Formula  Case  Theory  Remark  Apparent activation energy relative to the separated reactants [eV]  ETS − EIS, with the adsorbed state as initial state (IS) [eV]  ΔETS = ETS(with inhibitor) − ETS(without inhibitor), best site on each surface [eV]  Final-state energy with products adsorbed, relative to reactants at infinite separation [eV]
amorphous SiO2 surface bearing 4.1 OH groups per nm²  reaction O-H* + Ru(tmm)(CO)3 → O-Ru(CO)3(tmm·H)* (Ru(tmm)(CO)3 = tricarbonyl(trimethylenemethane)ruthenium) at a full inhibitor layer of trimethoxy(phenyl)silane (bound by SiPh(OMe)3 + H* → SiC8H11O2* + CH4O; 2.1 per nm²), 1.45 nm² supercell  HSE06-D3(BJ)//r²SCAN+rVV10  not checked against measurements; one patch of a glass that a learned potential made; the slab has a lower form  1.16  1.86  1.05  0.21